formula, space group, method, computed band gap [eV]
Li2InGaTe4, I-4, HSE06, 2.47